PbBiOF3 in P4/nmm
functional: HSE06
theoretical minimum direct band gap: 4.61 eV

copper tungsten fluoride (CuWF8) in P63/mmc
functional: r²SCAN+rVV10
formation energy per atom: -2.34 eV per atom

Mn2O3 in Pbcn
functional: r²SCAN+U
magnetization M: 0.00 μB/atom

intermetallic Ag3Sn5Bi2 in P-3m1
functional: r²SCAN+rVV10
crystallographic density Dx: 7.49 g/cc
ΔE vs. competing phases: 26 meV atom⁻¹
cohesive energy (E_coh): 3.17 eV per atom
D(EF): 0.14 per eV per atom

molybdenum tetrasulfide (MoS4) in P1
functional: r²SCAN+rVV10
G: 14 GPa
elastic modulus: 35 GPa

scandium nickel aluminum silicide (ScNi2Al2Si) in Cmcm
functional: r²SCAN
mean atomic volume: 14.4 Å^3/atom

barium hafnium tungsten oxide (BaHfWO6) in P41
functional: the learned potential PET-MAD, at its own relaxed structure and not DFT's
equilibrium volume predicted by a machine-learned interatomic potential: 15.62 Å^3/atom
MLIP formation energy (MLIP-relaxed structures): -3.049 eV per atom
machine-learned force field energy above the hull of competing phases at MLFF-optimised geometries: 148 meV atom⁻¹

magnesium scandium tungsten telluride (MgSc2WTe6) in P1
functional: r²SCAN+rVV10
formation energy per atom: -0.91 eV per atom